amorphous In57Ga24Sn19 oxide by r2SCAN+rVV10 (remark: a learned potential made the glass) => phonon heat capacity Cv(100 K) in the harmonic approximation 0.169 J/g·K, phonon heat capacity Cv(150 K) in the harmonic approximation 0.247 J/g·K, phonon heat capacity Cv(200 K) in the harmonic approximation 0.308 J/g·K, phonon heat capacity Cv(250 K) in the harmonic approximation 0.353 J/g·K, phonon heat capacity Cv(300 K) in the harmonic approximation 0.385 J/g·K, phonon heat capacity Cv(400 K) in the harmonic approximation 0.426 J/g·K
amorphous Si0.63Ba0.2B0.17Ox by r2SCAN+rVV10 (remark: a learned potential made the glass) => phonon heat capacity Cv(100 K) in the harmonic approximation 0.237 J/g·K, phonon heat capacity Cv(150 K) in the harmonic approximation 0.342 J/g·K, phonon heat capacity Cv(200 K) in the harmonic approximation 0.428 J/g·K, phonon heat capacity Cv(250 K) in the harmonic approximation 0.501 J/g·K, phonon heat capacity Cv(300 K) in the harmonic approximation 0.562 J/g·K, phonon heat capacity Cv(400 K) in the harmonic approximation 0.655 J/g·K
amorphous silicon boron oxynitride (Si0.9B0.1O0.653N0.865) by r2SCAN+rVV10 (remark: a learned potential made the glass) => phonon heat capacity Cv(500 K) in the harmonic approximation 0.980 J/g·K, phonon heat capacity Cv(600 K) in the harmonic approximation 1.05 J/g·K
amorphous Te0.37As0.32Sb0.31 by r2SCAN+rVV10 (remark: a learned potential made the glass) => phonon heat capacity Cv(100 K) in the harmonic approximation 0.181 J/g·K, phonon heat capacity Cv(150 K) in the harmonic approximation 0.204 J/g·K, phonon heat capacity Cv(200 K) in the harmonic approximation 0.214 J/g·K, phonon heat capacity Cv(250 K) in the harmonic approximation 0.219 J/g·K, phonon heat capacity Cv(300 K) in the harmonic approximation 0.222 J/g·K, phonon heat capacity Cv(400 K) in the harmonic approximation 0.225 J/g·K
amorphous Si0.51B0.39P0.1Ox by r2SCAN+rVV10 (remark: a learned potential made the glass) => phonon heat capacity Cv(100 K) in the harmonic approximation 0.288 J/g·K, phonon heat capacity Cv(150 K) in the harmonic approximation 0.437 J/g·K, phonon heat capacity Cv(200 K) in the harmonic approximation 0.566 J/g·K, phonon heat capacity Cv(250 K) in the harmonic approximation 0.678 J/g·K, phonon heat capacity Cv(300 K) in the harmonic approximation 0.775 J/g·K, phonon heat capacity Cv(400 K) in the harmonic approximation 0.929 J/g·K
amorphous Se0.92Sn0.08 by r2SCAN+rVV10 (remark: a learned potential made the glass) => phonon heat capacity Cv(100 K) in the harmonic approximation 0.222 J/g·K, phonon heat capacity Cv(150 K) in the harmonic approximation 0.259 J/g·K, phonon heat capacity Cv(200 K) in the harmonic approximation 0.276 J/g·K, phonon heat capacity Cv(250 K) in the harmonic approximation 0.285 J/g·K, phonon heat capacity Cv(300 K) in the harmonic approximation 0.290 J/g·K, phonon heat capacity Cv(400 K) in the harmonic approximation 0.296 J/g·K
amorphous Si62B27Ba11 oxynitride with 19% N by r2SCAN+rVV10 (remark: a learned potential made the glass) => phonon heat capacity Cv(100 K) in the harmonic approximation 0.240 J/g·K, phonon heat capacity Cv(150 K) in the harmonic approximation 0.360 J/g·K, phonon heat capacity Cv(200 K) in the harmonic approximation 0.463 J/g·K, phonon heat capacity Cv(250 K) in the harmonic approximation 0.552 J/g·K, phonon heat capacity Cv(300 K) in the harmonic approximation 0.628 J/g·K, phonon heat capacity Cv(400 K) in the harmonic approximation 0.746 J/g·K
amorphous silicon lanthanum oxynitride (Si0.66La0.34O1.198N0.421) by r2SCAN+rVV10 (remark: a learned potential made the glass) => phonon heat capacity Cv(500 K) in the harmonic approximation 0.593 J/g·K, phonon heat capacity Cv(600 K) in the harmonic approximation 0.625 J/g·K
amorphous Si52N38O10 at 2.454 g/cm³ by r2SCAN+rVV10 (remark: a learned potential made the glass) => phonon heat capacity Cv(500 K) in the harmonic approximation 0.939 J/g·K, phonon heat capacity Cv(600 K) in the harmonic approximation 0.995 J/g·K
amorphous silicon aluminum oxynitride (Si0.73Al0.27O0.607N0.839) by r2SCAN+rVV10 (remark: a learned potential made the glass) => phonon heat capacity Cv(500 K) in the harmonic approximation 0.972 J/g·K, phonon heat capacity Cv(600 K) in the harmonic approximation 1.04 J/g·K
Fe0.61Co0.27B0.12 glass by DFT-r2SCAN (remark: a learned potential made the glass) => phonon heat capacity Cv(500 K) in the harmonic approximation 0.465 J/g·K, phonon heat capacity Cv(600 K) in the harmonic approximation 0.472 J/g·K
amorphous hafnium scandium silicon aluminum oxynitride (Hf0.58Sc0.23Si0.14Al0.05O0.744N0.744) by r2SCAN+rVV10 (remark: a learned potential made the glass) => phonon heat capacity Cv(100 K) in the harmonic approximation 0.126 J/g·K, phonon heat capacity Cv(150 K) in the harmonic approximation 0.191 J/g·K, phonon heat capacity Cv(200 K) in the harmonic approximation 0.244 J/g·K, phonon heat capacity Cv(250 K) in the harmonic approximation 0.285 J/g·K, phonon heat capacity Cv(300 K) in the harmonic approximation 0.317 J/g·K, phonon heat capacity Cv(400 K) in the harmonic approximation 0.358 J/g·K
amorphous Al0.45Si0.28Sr0.27Ox by r2SCAN+rVV10 (remark: a learned potential made the glass) => phonon heat capacity Cv(100 K) in the harmonic approximation 0.247 J/g·K, phonon heat capacity Cv(150 K) in the harmonic approximation 0.370 J/g·K, phonon heat capacity Cv(200 K) in the harmonic approximation 0.471 J/g·K, phonon heat capacity Cv(250 K) in the harmonic approximation 0.552 J/g·K, phonon heat capacity Cv(300 K) in the harmonic approximation 0.617 J/g·K, phonon heat capacity Cv(400 K) in the harmonic approximation 0.711 J/g·K
amorphous tantalum-nitrogen (75 at.% Ta and 25 at.% N) by DFT-r2SCAN (remark: a learned potential made the glass; some cells are partly ordered) => phonon heat capacity Cv(100 K) in the harmonic approximation 0.101 J/g·K, phonon heat capacity Cv(150 K) in the harmonic approximation 0.125 J/g·K, phonon heat capacity Cv(200 K) in the harmonic approximation 0.140 J/g·K, phonon heat capacity Cv(250 K) in the harmonic approximation 0.149 J/g·K, phonon heat capacity Cv(300 K) in the harmonic approximation 0.156 J/g·K, phonon heat capacity Cv(400 K) in the harmonic approximation 0.165 J/g·K
amorphous silicon-nitrogen (45 at.% Si and 55 at.% N, 2.443 g/cm3) by r2SCAN+rVV10 (remark: a learned potential made the glass) => phonon heat capacity Cv(100 K) in the harmonic approximation 0.174 J/g·K, phonon heat capacity Cv(150 K) in the harmonic approximation 0.331 J/g·K, phonon heat capacity Cv(200 K) in the harmonic approximation 0.479 J/g·K, phonon heat capacity Cv(250 K) in the harmonic approximation 0.607 J/g·K, phonon heat capacity Cv(300 K) in the harmonic approximation 0.713 J/g·K, phonon heat capacity Cv(400 K) in the harmonic approximation 0.869 J/g·K
amorphous Al92Hf8 oxynitride with 50% N by r2SCAN+rVV10 (remark: a learned potential made the glass) => phonon heat capacity Cv(100 K) in the harmonic approximation 0.175 J/g·K, phonon heat capacity Cv(150 K) in the harmonic approximation 0.311 J/g·K, phonon heat capacity Cv(200 K) in the harmonic approximation 0.436 J/g·K, phonon heat capacity Cv(250 K) in the harmonic approximation 0.540 J/g·K, phonon heat capacity Cv(300 K) in the harmonic approximation 0.623 J/g·K, phonon heat capacity Cv(400 K) in the harmonic approximation 0.738 J/g·K
amorphous La88Al12 oxide by r2SCAN+rVV10 (remark: a learned potential made the glass) => phonon heat capacity Cv(500 K) in the harmonic approximation 0.389 J/g·K, phonon heat capacity Cv(600 K) in the harmonic approximation 0.397 J/g·K
amorphous ZrTiOx (Zr:Ti = 70:30) by r2SCAN+rVV10 (remark: a learned potential made the glass) => phonon heat capacity Cv(100 K) in the harmonic approximation 0.187 J/g·K, phonon heat capacity Cv(150 K) in the harmonic approximation 0.302 J/g·K, phonon heat capacity Cv(200 K) in the harmonic approximation 0.392 J/g·K, phonon heat capacity Cv(250 K) in the harmonic approximation 0.459 J/g·K, phonon heat capacity Cv(300 K) in the harmonic approximation 0.508 J/g·K, phonon heat capacity Cv(400 K) in the harmonic approximation 0.569 J/g·K
amorphous Si66Zr22Al12 oxynitride with 66% N by r2SCAN+rVV10 (remark: a learned potential made the glass) => phonon heat capacity Cv(500 K) in the harmonic approximation 0.777 J/g·K, phonon heat capacity Cv(600 K) in the harmonic approximation 0.826 J/g·K
amorphous Zr0.58Hf0.27La0.15Ox by r2SCAN+rVV10 (remark: a learned potential made the glass) => phonon heat capacity Cv(500 K) in the harmonic approximation 0.430 J/g·K, phonon heat capacity Cv(600 K) in the harmonic approximation 0.443 J/g·K
amorphous indium gallium zinc oxide (Ga/(In+Ga+Zn) = 0.28, Zn/(In+Ga+Zn) = 0.28) by r2SCAN+rVV10 (remark: a learned potential made the glass) => phonon heat capacity Cv(100 K) in the harmonic approximation 0.191 J/g·K, phonon heat capacity Cv(150 K) in the harmonic approximation 0.275 J/g·K, phonon heat capacity Cv(200 K) in the harmonic approximation 0.339 J/g·K, phonon heat capacity Cv(250 K) in the harmonic approximation 0.386 J/g·K, phonon heat capacity Cv(300 K) in the harmonic approximation 0.419 J/g·K, phonon heat capacity Cv(400 K) in the harmonic approximation 0.461 J/g·K
amorphous Se0.75Ge0.16S0.09 by r2SCAN+rVV10 (remark: a learned potential made the glass) => phonon heat capacity Cv(500 K) in the harmonic approximation 0.330 J/g·K, phonon heat capacity Cv(600 K) in the harmonic approximation 0.333 J/g·K
amorphous Zn0.42Zr0.3In0.28Ox by r2SCAN+rVV10 (remark: a learned potential made the glass) => phonon heat capacity Cv(500 K) in the harmonic approximation 0.504 J/g·K, phonon heat capacity Cv(600 K) in the harmonic approximation 0.518 J/g·K
amorphous silicon magnesium oxynitride (Si0.84Mg0.16O1.12N0.48) by r2SCAN+rVV10 (remark: a learned potential made the glass) => phonon heat capacity Cv(100 K) in the harmonic approximation 0.228 J/g·K, phonon heat capacity Cv(150 K) in the harmonic approximation 0.387 J/g·K, phonon heat capacity Cv(200 K) in the harmonic approximation 0.524 J/g·K, phonon heat capacity Cv(250 K) in the harmonic approximation 0.640 J/g·K, phonon heat capacity Cv(300 K) in the harmonic approximation 0.738 J/g·K, phonon heat capacity Cv(400 K) in the harmonic approximation 0.883 J/g·K